Simulation summary

Task: estimate the ωB97M-V/SMD//B3LYP-D4 result for the second intermediate in the aqueous cleavage of the Si-N bond of Si(NHSiH3)(NH2)2-NH2 (a cluster model of silicon nitride) by H3PO4 (3 further explicit waters, etchant at 1 mol/L, associative path; at this point: adduct).
Answer: Si-N Wiberg bond order (bond to the leaving group) 0.46, IAO net charge q(Si) of the central atom 1.74 e, IAO partial charge of the leaving nitrogen atom -0.77 e and Wiberg index of the Si–O bond just formed 0.69

Q: What does DFT (r2SCAN) give for Pca2₁ Hf0.5Zr0.5O2 with 6.25% La on cation sites, compensated by vacancies on 1.56% of O sites ((001) film, equibiaxial strain +2%, one SQS realization, cell contents Hf15Zr15La2O63) (remark: not checked against measurements)?
A: The a-axis lattice parameter is 5.404 Å, the lattice parameter b is 5.179 Å and the unit-cell parameter c is 5.070 Å.

Task: estimate the harmonic transition-state theory on optB88-vdW//rev-vdW-DF2 result for the reaction SiI* + H* → HI* + Si* on Si-terminated TiSi(210) (axes b < c < a) (remark: the same calculation in rev-vdW-DF2 missed its lab check on barriers; the saddle is only one stage's, and another may be higher; DFT didn't follow the whole path).
Answer: log10 k_fwd (s⁻¹ per site, unit coverages) at 200 °C -4.6, log10 k_fwd (s⁻¹ per site, unit coverages) at 300 °C -1.5, log10 k_fwd (s⁻¹ per site, unit coverages) at 400 °C 0.7 and log10 of the reverse rate coefficient in s⁻¹ per surface site at 300 °C, for unit coverages of the reacting species 6.2

Q: What does ωB97M-V//ωB97X-D3(BJ) give for the OH⁻ + GaH fragmentation channel of gas-phase GaH(OH)⁻ (remark: not checked against measurements)?
A: The dissociation energy at 0 K is 2.58 eV.

Task: estimate the DFT (r2SCAN) result for an O atom (bonded to 1 In, 1 Ga and 1 Zn; 3.56 Å from the defect) at an O vacancy holding two H (charge 0; as two H on metals; the missing O was bonded to 2 In, 1 Ga and 1 Zn; nearest metals In at 2.0 Å, Ga at 2.3 Å, In at 2.5 Å, Zn at 2.5 Å and Zn at 3.4 Å) in low-density a-InGaZnO4 (ρ = 4.75 g/cm³) (remark: not checked against measurements; a learned potential made the glass; with the core hole its sign may differ).
Answer: initial-state O 1s core-level binding energy shift relative to the O average in the defect-free film 0.33 eV and initial-state O 1s core-level binding energy shift relative to the same atom in the defect-free structure 0.00 eV

Q: What does harmonic transition-state theory on RPBE//rev-vdW-DF2 give for the reaction Al(CH3)3Cl* → Al(CH3)2Cl* + CH3* on Al-terminated RuAl(100) (remark: an adsorbate has partly split; only an estimate, as no saddle converged)?
A: The log10(kf/s⁻¹) at 200 °C is 10.0, the log10(kf/s⁻¹) at 300 °C is 10.6 and the log10(kf/s⁻¹) at 400 °C is 11.0.

Q: What does transition-state theory on r²SCAN+rVV10 give for the reaction RuO4 → RuO4* (in which the surface's Si-N bond parts) at a full inhibitor layer of pivalic acid (bound by tBuCOOH + NH2* → C5H9O2* + NH3; 3.4 per nm²) on amorphous Si3N4 with 4.3 NH2 and 4.3 NH per nm² (1.16 nm² cell, gas at 10 Pa) (remark: not checked against measurements; a structure isn't fully relaxed; from a constrained structure, not a true saddle; its edge-sharing tetrahedra may be unusually reactive; its electronic state is in doubt; one patch of a glass that a learned potential made; other bonds change too; the slab has a lower form; with estimated vibrations)?
A: The log10 of the frequency factor for reaction of the adsorbed molecule in s⁻¹ at 250 °C is 12.3 and the log10 of the rate constant from the adsorbed state in s⁻¹ at 250 °C is -25.3.

Q: What does RPBE//r²SCAN+rVV10 give for the reaction Al(HCOO)2* + F* + HCOOH(g) → Al(HCOO)3* + HF(g) at a top Al atom (originally bonded to 3 F and 3 O) on F-terminated α-Al2O3(0001) (10.2 F/nm²) (with surface reconstruction, 1.37 nm² surface cell) (remark: not checked against measurements; the starting site has a lower form; the surface has many rebuilt forms, and lower ones may exist)?
A: The energy change on ligand uptake is 1.16 eV.